| Crystal | Symmetry | Functional | Result |
|---|---|---|---|
| K2MoO2(P2O7) | C2/c | r2SCAN | main component V_zz of the EFG tensor at Mo 10.4 ×10²¹ V/m²; Mo-site field-gradient asymmetry parameter 0.61; absolute value of the nuclear quadrupole coupling constant of molybdenum 5.55 MHz; highest Mo NQR frequency 1.56 MHz |
| monoclinic OsBrCl3 | P21/c, monoclinic | r2SCAN+rVV10 | main component V_zz of the EFG tensor at Br 28.8 ×10²¹ V/m²; Br-site field-gradient asymmetry parameter 0.19; absolute value of the nuclear quadrupole coupling constant of bromine 215 MHz; highest Br NQR frequency 108 MHz |
| orthorhombic AuPdRhZr | Pmmm, orthorhombic | r2SCAN | main component V_zz of the EFG tensor at Pd -7.04 ×10²¹ V/m²; Pd-site field-gradient asymmetry parameter 0.54; absolute value of the nuclear quadrupole coupling constant of palladium 112 MHz; highest Pd NQR frequency 32.1 MHz |
| hexagonal Al2PtMg3Y3 | P-62m, hexagonal | r2SCAN | main component V_zz of the EFG tensor at Y -3.64 ×10²¹ V/m²; Y-site field-gradient asymmetry parameter 0.35; main component V_zz of the EFG tensor at Mg 0.36 ×10²¹ V/m²; Mg-site field-gradient asymmetry parameter 0.24; absolute value of the nuclear quadrupole coupling constant of magnesium 1.76 MHz; highest Mg NQR frequency 0.521 MHz |
| rhombohedral USc3Li4S8 | R-3m, rhombohedral | r2SCAN | main component V_zz of the EFG tensor at Sc 0.53 ×10²¹ V/m²; Sc-site field-gradient asymmetry parameter 0.66; absolute value of the nuclear quadrupole coupling constant of scandium 2.84 MHz; highest Sc NQR frequency 0.580 MHz |
| Na3Ca2RuO6 | C2/m | r2SCAN | main component V_zz of the EFG tensor at Ca 2.86 ×10²¹ V/m²; Ca-site field-gradient asymmetry parameter 0.19; absolute value of the nuclear quadrupole coupling constant of calcium 2.82 MHz; highest Ca NQR frequency 0.601 MHz; main component V_zz of the EFG tensor at Ru -1.84 ×10²¹ V/m²; Ru-site field-gradient asymmetry parameter 0.24 |
| mackinawite (FeS) | P4/nmm | r2SCAN+rVV10 | main component V_zz of the EFG tensor at Fe 4.33 ×10²¹ V/m²; Fe-site field-gradient asymmetry parameter 0.82; main component V_zz of the EFG tensor at S -1.69 ×10²¹ V/m²; S-site field-gradient asymmetry parameter 0.71; absolute value of the nuclear quadrupole coupling constant of sulfur 2.83 MHz; highest S NQR frequency 1.53 MHz |
| tetragonal Al2Au7Ag | I4/mmm, tetragonal | r2SCAN | main component V_zz of the EFG tensor at Ag 0.80 ×10²¹ V/m²; Ag-site field-gradient asymmetry parameter 0.00; main component V_zz of the EFG tensor at Al 0.45 ×10²¹ V/m²; Al-site field-gradient asymmetry parameter 0.00; absolute value of the nuclear quadrupole coupling constant of aluminum 1.61 MHz; highest Al NQR frequency 0.482 MHz |
| orthorhombic Mo2Nb2Ta | Cmcm, orthorhombic | r2SCAN | main component V_zz of the EFG tensor at Ta 3.14 ×10²¹ V/m²; Ta-site field-gradient asymmetry parameter 0.99; absolute value of the nuclear quadrupole coupling constant of tantalum 241 MHz; highest Ta NQR frequency 46.1 MHz |
| La12Co6Bi | Im-3 | r2SCAN | main component V_zz of the EFG tensor at La -7.52 ×10²¹ V/m²; La-site field-gradient asymmetry parameter 0.53; absolute value of the nuclear quadrupole coupling constant of lanthanum 37.5 MHz; highest La NQR frequency 7.79 MHz; main component V_zz of the EFG tensor at Co -4.40 ×10²¹ V/m²; Co-site field-gradient asymmetry parameter 0.06 |
| tetragonal Rh4ScLa2P3 | P-4m2, tetragonal | r2SCAN | main component V_zz of the EFG tensor at La 5.58 ×10²¹ V/m²; La-site field-gradient asymmetry parameter 0.18; absolute value of the nuclear quadrupole coupling constant of lanthanum 27.8 MHz; highest La NQR frequency 5.93 MHz; main component V_zz of the EFG tensor at Sc 2.04 ×10²¹ V/m²; Sc-site field-gradient asymmetry parameter 0.00 |
| KHgAlBr4 | Imma | r2SCAN+rVV10 | main component V_zz of the EFG tensor at K 1.34 ×10²¹ V/m²; K-site field-gradient asymmetry parameter 0.86; absolute value of the nuclear quadrupole coupling constant of potassium 1.96 MHz; highest K NQR frequency 1.09 MHz; main component V_zz of the EFG tensor at Al -1.04 ×10²¹ V/m²; Al-site field-gradient asymmetry parameter 0.43 |
| tetragonal Rh4Mg3La | P4/mmm, tetragonal | r2SCAN | main component V_zz of the EFG tensor at La 0.78 ×10²¹ V/m²; La-site field-gradient asymmetry parameter 0.00; absolute value of the nuclear quadrupole coupling constant of lanthanum 3.86 MHz; highest La NQR frequency 0.828 MHz; main component V_zz of the EFG tensor at Rh -4.37 ×10²¹ V/m²; Rh-site field-gradient asymmetry parameter 0.56 |
| La2C2Bi | C2/c | r2SCAN | main component V_zz of the EFG tensor at La -8.98 ×10²¹ V/m²; La-site field-gradient asymmetry parameter 0.40; absolute value of the nuclear quadrupole coupling constant of lanthanum 44.7 MHz; highest La NQR frequency 9.42 MHz; main component V_zz of the EFG tensor at C -6.36 ×10²¹ V/m²; C-site field-gradient asymmetry parameter 0.20 |
| monoclinic potassium hexachlorohafnate | P21/c, monoclinic | r2SCAN+rVV10 | main component V_zz of the EFG tensor at K 0.62 ×10²¹ V/m²; K-site field-gradient asymmetry parameter 0.70; absolute value of the nuclear quadrupole coupling constant of potassium 0.908 MHz; highest K NQR frequency 0.489 MHz; main component V_zz of the EFG tensor at Hf -1.57 ×10²¹ V/m²; Hf-site field-gradient asymmetry parameter 0.52 |
| monoclinic YGeS3 | P21/c, monoclinic | r2SCAN | main component V_zz of the EFG tensor at Y -6.44 ×10²¹ V/m²; Y-site field-gradient asymmetry parameter 0.80; main component V_zz of the EFG tensor at Ge -6.65 ×10²¹ V/m²; Ge-site field-gradient asymmetry parameter 0.32; absolute value of the nuclear quadrupole coupling constant of germanium 31.5 MHz; highest Ge NQR frequency 5.21 MHz |